{"compound": "C2GeTi3", "space_group": "P63/mmc, #194", "system": "+1.6% (0001) biaxial strain", "method": "PET-OMAD-S (machine-learned potential)", "energy difference ΔE with respect to the unstrained lattice [meV/atom]": 6.853, "⟨σ∥⟩ (tension positive) [GPa]": 5.598}
{"compound": "Al2BaO6Sn", "space_group": "I-42m, #121", "method": "DFT-PBEsol", "hole effective mass (harmonic mean over directions) [mₑ]": 0.969}
{"compound": "InN8Sc6Y", "space_group": "C2/m, #12", "method": "DFT-PBEsol", "V/N [Å^3/atom]": 11.8}
{"compound": "SiTa", "space_group": "Cmmm, #65", "method": "PET-OMAD-S (machine-learned potential)", "compression modulus [GPa]": 189}
{"compound": "Sc2AlGaSiO8", "space_group": "Cm", "system": "+1% biaxial strain in the (010) plane", "method": "DFT-PBEsol", "a [angstrom]": 11.60, "lattice constant b [angstrom]": 2.906, "c lattice constant [angstrom]": 9.760, "mass density [g cm⁻³]": 4.154, "average nearest-neighbor distance [angstrom]": 1.874, "d_min(Sc–first shell) [angstrom]": 1.945}
{"compound": "gallium arsenide", "expt.": "shear modulus = 46.6 GPa, Young's modulus = 119 GPa (single crystal), C11 = 118.8 GPa (single crystal, 293 K, ultrasonic), C12 = 53.2 GPa (zincblende, single crystal, pure), C44 = 59.4 GPa (zinc blende, 300 K)", "method": "DFT-PBEsol", "arithmetic mean of the Voigt and Reuss shear moduli [GPa]": 43.23, "E_VRH [GPa]": 107.4, "C11 [GPa]": 109.7, "C12 [GPa]": 49.55, "C44 [GPa]": 55.15}
{"compound": "barium oxide", "space_group": "P4/nmm, #129", "system": "at the lattice parameters of PbO", "expt.": "unstrained BaO (phase not stated): electron mass = 0.86 m_e (500 to 700 K, polaron, Hall mobility)", "method": "rev-vdW-DF2", "me* [mₑ]": 0.34}
{"compound": "PdAuAgIn", "space_group": "F-43m", "system": "+1.5% biaxial strain in the (111) plane, other dimensions held", "method": "MACE-MPA-0 (machine-learned potential)", "energy difference ΔE with respect to the unstrained lattice [meV/atom]": 5.674, "⟨σ∥⟩ (tension positive) [GPa]": 3.185}